ordered PbS0.2Te0.8 in C2/m by DFT-LDA (remark: doubtful: it includes the strain energy of another functional's geometry) => formation energy -0.39 eV atom⁻¹
zirconium titanium carbide (Zr5TiC6) in P-1, Cl substituting for C (next to 6 Zr), 1 in 18 by HISS => near-Fermi-level density of states (DOS, window half-width ≈ 0.4 eV) 0.122 states/eV per atom